Calculated properties

compound; space group; system; functional; remark; migration barrier in all three dimensions [eV]; maximum saddle-point energy of the dopant-moving jumps, with the lowest dopant–vacancy pair as zero [eV]; solute–vacancy binding energy (positive = attractive) [eV]
Ta; Im-3m; Os diffusion by exchange with a vacancy, occupying the Ta lattice site, associated with a missing Ta atom; RPBE on r²SCAN geometries; not checked against measurements; 2.07; 2.07; 0.28